formula & functional & remark & binding energy of the complex for neutral pair from neutral constituents (positive means attraction) [eV] \\
\hline
C on N's site beside a vacancy of N in free-standing monolayer h-BN & r2SCAN+rVV10 & not checked against measurements & 2.21 \\